compound & symmetry & method & bulk modulus [GPa] \\
\hline
Ta$_{2}$Ni$_{2}$Sn & Cmmm, no. 65 & HISS & 197 \\